r²SCAN+U predicts that orthorhombic Ti₂VO₆ (Ima2) has a formation enthalpy of -3.01 eV/atom. r2SCAN predicts that a (013)-oriented orthorhombic MnCo surface (Imma) has an E_vac − EF of 4.08 eV. r2SCAN predicts that rhombohedral NiCu₃ (R3̄m) has a B0 of 175 GPa. r2SCAN gives Cu2RhTiO6 (P1) a density of 5.99 g cm⁻³, an energy relative to the most stable decomposition products of 95 meV atom⁻¹ and an atomisation energy per atom of 4.99 eV/atom. r2SCAN predicts that monoclinic Ca₃La₂N₄ (C2/m) (spin polarization neglected) has a density of 4.29 g cm⁻³ and an atomisation energy per atom of 4.83 eV/atom. r2SCAN gives orthorhombic CoRhGe (Cmcm) an atomic volume of 13.1 A^3/atom. r²SCAN+U gives monoclinic LaTi₃O₆ (Cc) a shear modulus of elasticity of 41 GPa and an E of 110 GPa. r2SCAN gives Hf2Si (I4/mcm) a formation enthalpy of -0.79 eV/atom. As measured, it has a formation enthalpy of -190 kJ/mol (298 K).